Task: estimate the r²SCAN result for the Co_Si substitutional defect at the (131) twin boundary in C54-type TiSi2 (most stable site, one solute atom per 0.73 nm², with a the shortest axis and c the longest).
Answer: closest Co-Si separation at the solute atom 2.32 Å, closest Co-Ti separation at the solute atom 2.45 Å, Bader charge of the Co solute -0.70 e, atomic magnetic moment of the Co solute, Hirshfeld partitioning 0.00 Bohr magnetons and Voronoi atomic volume of segregated Co 12.7 Å³